Calculated properties

Calculations on FePt6 [Immm] with MS-PBEl yield a net magnetization of 0.58 Bohr magnetons per atom.
With PBEsol, we obtain for tetragonal rutile VO<sub>2</sub> a net magnetization of 0.33 Bohr magnetons per atom.
Calculations on L21 Pd₂SnTm with PBEsol+SOC yield a net magnetization of 0.32 Bohr magnetons per atom.
With rev-vdW-DF2, we obtain for the (101) surface of Fe-Pt-Pd compound Fe<sub>3</sub>Pt<sub>2</sub>Pd [P4/mmm] (10.4 Å thick film) a net magnetization of 1.65 Bohr magnetons per atom.
With v2-sregTM, we obtain for the (100) surface of Mg-Mn-Pd compound MgMnPd<sub>6</sub> [I4mm] (9.7 Å thick film) a net magnetization of 0.62 Bohr magnetons per atom.
With LDA, we obtain for the (110) surface of manganese arsenide Mn<sub>2</sub>As [F-43m] (5.8 Å thick film) (remark: doubtful) a net magnetization of 0.26 Bohr magnetons per atom.
Calculations on Ni2PtF8 [C2/m] with r2SCAN (remark: not the ground state) yield a net magnetization of 0.36 Bohr magnetons per atom.
With PBEsol, we obtain for the (010) surface of Sc-Ir-Co compound Sc<sub>6</sub>IrCo<sub>5</sub> [Cmmm] (19.7 Å thick film) a net magnetization of 0.00 Bohr magnetons per atom.